DFT results

Q: What does r2SCAN+U give for BaCuBe2F8 in C2/m?
A: The magnitude of the Cu quadrupole coupling constant is 146 MHz, the highest Cu NQR frequency is 73.3 MHz, the Be-site V_zz is 0.04 ×10²¹ V/m², the beryllium electric field gradient (EFG) asymmetry parameter is 0.19, the magnitude of the Be quadrupole coupling constant is 0.052 MHz and the highest Be NQR frequency is 0.026 MHz.

Task: estimate the r²SCAN result for SnZr3CN in P-3m1, no. 164.
Answer: magnitude of the N quadrupole coupling constant 0.268 MHz and highest N NQR frequency 0.201 MHz

Task: estimate the r²SCAN result for ZnCoFeGe in I-4m2, no. 119.
Answer: magnitude of the Ge quadrupole coupling constant 15.0 MHz and highest Ge NQR frequency 2.50 MHz

Q: What does r²SCAN give for PdNaK2F6 in I4/mmm, no. 139?
A: The magnitude of the Na quadrupole coupling constant is 1.53 MHz and the highest Na NQR frequency is 0.763 MHz.